Within rev-vdW-DF2, InMe3 adsorbed on bare Cu(111) (coverage 1.14 per nm², intact) (remark: the same calculation in r2SCAN+rVV10 missed its lab check; at best metastable, as a reacted form is lower in r2SCAN+rVV10) is found to have a binding energy to the surface (negative if bound) of -0.83 eV.
Within r2SCAN+rVV10//rev-vdW-DF2, SiF3N(CH3)2 adsorbed at the (011) face of IrSi with Si termination (axis convention b < a < c) (remark: the same calculation in rev-vdW-DF2 missed its lab check) is found to have a ΔE_ads (negative for stable adsorption) of -1.27 eV and a formation energy relative to CH4(g), NH3(g), SiH4(g), HF(g) and H2(g) of -3.92 eV.
Within HSE06-D3//r2SCAN+rVV10, NEt3 adsorbed on amorphous HfO2 with 6.7 OH per nm² (coverage 0.84 per nm², intact) (remark: not checked against measurements; one small patch, and a learned potential made the glass) is found to have a binding energy to the surface (negative if bound) of -1.19 eV.
AlMe2Cl on the clean, unpassivated In0.5Ga0.5As(110) surface (coverage 0.69 per nm², intact) was studied in r2SCAN+rVV10 in VASP (remark: this method missed its lab check; the alloy is an ordered stand-in; counts from the monomer, though the vapour can be largely dimers), where its binding energy to the surface (negative if bound) equals -1.69 eV.
Within rev-vdW-DF2//r2SCAN+rVV10, HexSH adsorbed on Si(100)-(2×1), with one H on each dimer atom (coverage 0.85 per nm², intact) (remark: not checked against measurements) is found to have a binding energy to the surface (negative if bound) of -0.44 eV.
trisilylamine adsorbed on TiN(111), with a full layer of O in the places of the next N, and H on one O in three (coverage 1.08 per nm², intact) was studied in rev-vdW-DF2 (remark: not checked against measurements; an idealized termination), where its binding energy to the surface (negative if bound) equals -0.67 eV.
Within rev-vdW-DF2//r2SCAN+rVV10, HF on the clean bixbyite In2O3(111) surface (coverage 0.56 per nm², intact) (remark: not checked against measurements; at best metastable, as a reacted form is lower in r2SCAN+rVV10) is found to have a binding energy to the surface (negative if bound) of -0.22 eV.
atomic F adsorbed on bare cubic TaN(100), distorted (coverage 0.65 per nm²) was studied in RPBE (remark: the same calculation in r2SCAN+rVV10 missed its lab check; distant slab atoms move, so it may depend on the cell's size; the thin slab distorts; the surface is metastable, as it has a lower form), where its binding energy to the surface (negative if bound) equals -5.51 eV and its adsorption energy relative to ½ F2 equals -4.53 eV.
Within RPBE-D3//r2SCAN+rVV10, CpH adsorbed on hydroxylated α-Al2O3(0001), with 15.3 bridging OH per nm² (coverage 0.73 per nm², intact) (remark: not checked against measurements) is found to have a binding energy to the surface (negative if bound) of -0.57 eV.
Within optB88-vdW//rev-vdW-DF2, atomic F adsorbed on Al-terminated θ-CuAl2(001) precovered with 10.9 F per nm² (1.46 nm² cell) (remark: the same calculation in rev-vdW-DF2 missed its lab check on clean surfaces; the surface itself rearranges; the layer has a lower arrangement that the search missed; the search may have missed a lower arrangement of the layer; may include a further rebuilding of the surface) is found to have a ΔE_ads (negative for stable adsorption) of -6.44 eV and a change in adsorbate binding energy from the clean surface (positive = weakened, negative = strengthened) of -0.77 eV.
Within r2SCAN+rVV10, Ti(OtBu)4 adsorbed on α-cristobalite SiO2(101) with 4.9 single silanols per nm² (coverage 0.61 per nm², intact) (remark: this method missed its lab check) is found to have a binding energy to the surface (negative if bound) of -1.34 eV.
Within RPBE-D3//r2SCAN+rVV10, Sn(NMe2)4 adsorbed on bare InP(110) (coverage 0.68 per nm², intact) (remark: the same calculation in r2SCAN+rVV10 missed its lab check; partly dissociated, with a bond stretched by over 18%; at best metastable, as a reacted form is lower in r2SCAN+rVV10) is found to have a binding energy to the surface (negative if bound) of -1.72 eV.
Cl atom adsorbed on bare TiC(100) (coverage 0.82 per nm²) was studied in RPBE (remark: the same calculation in r2SCAN+rVV10 missed its lab check), where its binding energy to the surface (negative if bound) equals -2.31 eV and its adsorption energy relative to ½ Cl2 equals -1.02 eV.
O3/fluorinated m-ZrO2(-111) (18.0 F nm⁻²) (coverage 0.75 per nm², intact) was studied in r2SCAN+rVV10 (remark: not checked against measurements; the surface is metastable, as it has a lower form), where its binding energy to the surface (negative if bound) equals -0.52 eV.
Sn(NMe2)4 adsorbed on bare Si0.5Ge0.5(100), with buckled dimers (p(2×2)) (coverage 0.82 per nm², intact) was studied in rev-vdW-DF2//r2SCAN+rVV10 (remark: the same calculation in r2SCAN+rVV10 missed its lab check; one random arrangement of the alloy; at best metastable, as a reacted form is lower in r2SCAN+rVV10), where its binding energy to the surface (negative if bound) equals -1.65 eV.
Within r2SCAN+rVV10, TiBr4 on a free-standing MoS2 monolayer (coverage 0.72 per nm², intact) (remark: not checked against measurements) is found to have a binding energy to the surface (negative if bound) of -0.47 eV.
cyclo[CH2CH2CH2CH2CH2CH2CH2CH2] adsorbed on Ir(111) was studied in rev-vdW-DF2 (remark: this method missed its lab check), where its ΔE_ads (negative for stable adsorption) equals -0.82 eV and its E_f (vs. CH4(g), H2(g)) equals 4.65 eV.
Within RPBE-D3//r2SCAN+rVV10, TaCl5 adsorption on Ge(100)-2×1 with a single H on each atom of every dimer (coverage 0.78 per nm², intact) (remark: not checked against measurements) is found to have a binding energy to the surface (negative if bound) of -0.82 eV.
CH3NCCH2 adsorbate on Si-terminated RhSi(011) with the MnP structure (lattice axes b < a < c) was studied in RPBE//rev-vdW-DF2 (remark: the same calculation in rev-vdW-DF2 missed its lab check), where its ΔE_ads (negative for stable adsorption) equals -1.24 eV and its energy of formation from CH4(g), NH3(g) and H2(g) equals 4.13 eV.
SiH2Cl2 adsorbed on bare anatase TiO2(101) (coverage 0.86 per nm², intact) was studied in RPA+rSE@PBEsol//r2SCAN+rVV10 (remark: not checked against measurements; at best metastable, as a reacted form is lower in r2SCAN+rVV10), where its binding energy to the surface (negative if bound) equals -0.82 eV.
Within r2SCAN+rVV10, Hf(NEt2)4 adsorbed on β-Si3N4(0001) with 6.0 NH2 and 6.0 NH per nm² (coverage 0.67 per nm², intact) (remark: not checked against measurements) is found to have a binding energy to the surface (negative if bound) of -1.01 eV.
Al(acac)(CH3)2 on the Ru(0001) surface (acac: acetylacetonate) was studied in optB88-vdW//rev-vdW-DF2 (remark: the same calculation in rev-vdW-DF2 missed its lab check; a pose with a barely broken bond is lower; some starts fell apart, so it may be short-lived), where its ΔE_ads (negative for stable adsorption) equals -2.18 eV and its formation energy ΔEf with respect to solid aluminum and gaseous CH4, H2O and H2 equals 2.13 eV.
Within r2SCAN+rVV10, MoCl5 adsorbed on bare Cu2O(111) (coverage 0.81 per nm², intact) (remark: not checked against measurements; partly dissociated, with a bond stretched by over 18%; the gap nearly closes, so it's sensitive to the cell and method; distant slab atoms move, so it may depend on the cell's size; the surface is metastable, as it has a lower form; at best metastable, as a reacted form is lower in r2SCAN+rVV10) is found to have a binding energy to the surface (negative if bound) of -4.77 eV.
EtCOOH adsorbed on Mo(110), with half a layer of O in threefold hollows (2×1) (coverage 0.89 per nm², intact) was studied in r2SCAN+rVV10 (remark: not checked against measurements), where its binding energy to the surface (negative if bound) equals -1.54 eV.